Within GGA-PBEsol, CrTiAs(101̄0) in P6̄2m, No. 189 (5.7 Å thick layer) is found to have an electronic density of states near the Fermi level (within about 0.2 eV) of 0.677 states/eV per atom, a spin polarization ratio near the Fermi energy of -22.15 % and a largest on-site spin moment of 2.174 Bohr magnetons.
A slab cut parallel to the (110) plane of Al₅NiCo₂Ir₂ (film thickness ca. 8 Å, Miller indices {101} in the underlying tetragonal lattice, Ag substitution at the outermost Al positions) was studied in LDA, where its electronic density of states near the Fermi level (within about 0.2 eV) equals 0.620 states/eV per atom, its spin polarization ratio near the Fermi energy equals -19.77 % and its largest on-site spin moment equals 0.954 Bohr magnetons.
Cu₄Ni₄Pt(110) in I4/mmm, No. 139 (10.7 Å thick layer) was studied in HSE06, where its electronic density of states near the Fermi level (within about 0.2 eV) equals 0.500 states/eV per atom.
Ga₂CuBa(001) in Cmcm, No. 63 (3.5 Å thick layer) was studied in GGA-PBEsol, where its electronic density of states near the Fermi level (within about 0.2 eV) equals 0.908 states/eV per atom.